Calculated properties

DFT (r2SCAN) predicts that tetragonal NaBa4Sc2B8O18ICl2 [P42nm, tetragonal] has an ε_inf of 3.03, a frequency of the softest optical mode at the Brillouin-zone center of 22 cm^-1, a wavenumber of the highest vibrational mode at the Brillouin zone center with TO–LO splitting of 1424 cm^-1 and a mean wavenumber of the polar vibrational modes of 121 cm^-1.

r²SCANh gives Tl2BaO4 [P21/m] an ε_inf of 4.65, a frequency of the softest optical mode at the Brillouin-zone center of 45 cm^-1 and a wavenumber of the highest vibrational mode at the Brillouin zone center with TO–LO splitting of 502 cm^-1.

r²SCAN0 gives NaHoF4 [P4/nbm] an ε_inf of 2.06, a frequency of the softest optical mode at the Brillouin-zone center of 77 cm^-1 and a wavenumber of the highest vibrational mode at the Brillouin zone center with TO–LO splitting of 488 cm^-1.

hybrid DFT (HSE06) gives HfNb4O8 [P63/mmc] an ε_inf of 8.89, a frequency of the softest optical mode at the Brillouin-zone center of 87 cm^-1 and a wavenumber of the highest vibrational mode at the Brillouin zone center with TO–LO splitting of 732 cm^-1.

DFT (r2SCAN) predicts that tetragonal Na3PO4 [I-42m, tetragonal] has an ε_inf of 2.18, a frequency of the softest optical mode at the Brillouin-zone center of 131 cm^-1, a wavenumber of the highest vibrational mode at the Brillouin zone center with TO–LO splitting of 1081 cm^-1 and a mean wavenumber of the polar vibrational modes of 225 cm^-1.

r²SCANh gives CuTaO3 [R-3c] an ε_inf of 6.67, a frequency of the softest optical mode at the Brillouin-zone center of 45 cm^-1 and a wavenumber of the highest vibrational mode at the Brillouin zone center with TO–LO splitting of 879 cm^-1.

DFT (r2SCAN) gives tetragonal BiIn2S4 (bismuth indium sulfide) [P4/nnc, tetragonal] an ε_inf of 6.21, a frequency of the softest optical mode at the Brillouin-zone center of 25 cm^-1, a wavenumber of the highest vibrational mode at the Brillouin zone center with TO–LO splitting of 351 cm^-1, a lowest polar phonon frequency of 36 cm^-1 and a birefringence in the static limit of 1.22.

DFT (r2SCAN) predicts that monoclinic BiAsO3 [P21, monoclinic] has an ε_inf of 4.91.